First-principles data

crystal, space group, case, theory, result
SrNiGe2, "Cmcm, No. 63", start: PBEsol, G₀W₀@PBEsol, "PBEsol+G0W0 quasiparticle lifetime of electrons 2 eV above the Fermi level 7.0 fs; electron λ_inel (2 eV, G₀W₀ on PBEsol) 4.4 nm; hole lifetime at 2 eV (G0W0 on PBEsol) 3.8 fs; hole inelastic mean free path at 2 eV (G0W0 on top of PBEsol) 0.5 nm; electron λ_inel (5 eV, G₀W₀ on PBEsol) 1.3 nm"
Ag2GeTeS2, "Cmc21, No. 36", -, HSE06+D3, volume 24 Å³ per atom
Li3AsO4, Pmn21, -, TASK, computed band gap Eg 6.5 eV
Zr5Al3N, "P63/mcm, No. 193", -, r²SCAN, spectral width of the hyperbolic region 0.00 eV; CIELAB chroma C*ab 3; lightness in CIE L*a*b* colour space 77; a* 1; b* value 3; smallest eigenvalue of the plasma frequency tensor 1.86 eV
Cu2B2Se3S, "C2, No. 5", -, r2SCAN+rVV10, magnetization M 0.0 Bohr magnetons per atom
Cr3Si-type Nb3Al, -, -, r²SCAN, magnetization M 0.0 Bohr magnetons per atom
mullite-type Bi2Al4O9, -, -, Boltzmann equation in r2SCAN, "fractional contribution of intermode tunnelling to κph at T = 300 K from the phonon Boltzmann equation in r2SCAN 5.66 %; ratio of κL in the most conductive direction to that in the least conductive at 300 K (Boltzmann transport, r²SCAN) 1.23; lattice thermal conductivity along the least conductive direction at 300 K (r2SCAN) 7.72 W m-1 K-1; mean fractional phonon linewidth at T = 300 K from r²SCAN Boltzmann transport calculations 1.19 %; average lattice thermal conductivity at 300 K from the Boltzmann transport equation with r2SCAN 8.77 W m-1 K-1"
Sr3Ir(CN)3, "P63/m, No. 176", -, r²SCAN, bulk modulus B 65 GPa